DFT results

C22H24N4NiO8 [P-1] by r2SCAN+rVV10 => saturation magnetic polarisation Js 0.043 T
PaPuO4 [I41/amd] by r2SCAN+U => saturation magnetic polarisation Js 0.72 T
Ca2PaPuN4 (calcium protactinium plutonium nitride) [P2/m] by r2SCAN => saturation magnetic polarisation Js 0.47 T, electron spin polarisation at εF 91 %
Cu3GeCl2F6 [C2/m] by r2SCAN+U => saturation magnetic polarisation Js 0.070 T, electron spin polarisation at εF -100 %
Ta2CrPt9 intermetallic [P4/mmm] by r2SCAN => saturation magnetic polarisation Js 0.26 T, electron spin polarisation at εF 51 %
YScNpO6 (yttrium scandium neptunium oxide) [P-31c] by r2SCAN+U => saturation magnetic polarisation Js 0.094 T
BaCaZn intermetallic [I4mm] by r2SCAN => saturation magnetic polarisation Js 0.010 T, electron spin polarisation at εF -28 %
FeNiAu2 intermetallic [P4mm] by r2SCAN => saturation magnetic polarisation Js 0.78 T, electron spin polarisation at εF -35 %
CeLuCu2O2Te2 [P4mm] by r2SCAN => saturation magnetic polarisation Js 0.077 T
Rb2LiPuBr5 (rubidium lithium plutonium bromide) [Cmc21] by r2SCAN+rVV10 => saturation magnetic polarisation Js 0.24 T, electron spin polarisation at εF 100 %
Zr4CoZn intermetallic [P4/mcc] by r2SCAN => saturation magnetic polarisation Js 0.053 T, electron spin polarisation at εF -5 %
Sr2BiNiO6 [I4/m] by r2SCAN+U => saturation magnetic polarisation Js 0.090 T